Computed values

Q: What does PET-OMAD-S (machine-learned potential) give for MgPt₄Zn₃ (I4/mmm) (+1.2% biaxial strain in the (100) plane)?
A: The energy relative to the unstrained structure is 2.577 meV atom⁻¹ and the mean in-plane stress (negative in compression) is 2.483 GPa.

Q: What does HSE06 hybrid DFT give for Al₄Cu₂Ru (Cmmm) (remark: doubtful: the k-mesh, or the interpolation on it, may be too coarse)?
A: The GH is 88.53 GPa and the isotropic Young's modulus in the Voigt–Reuss–Hill (VRH) scheme is 218.7 GPa.

Task: estimate the EAM (force field) result for Co3Ni3Pd2 (Pmmm).
Answer: frequency of the lowest Γ-point optical mode (negative values denote imaginary frequencies) 112.2 1/cm

Q: What does DFT-LDA give for H₄MgTl₂ (I4/mmm)?
A: The ΔHf is 0.1 eV per atom.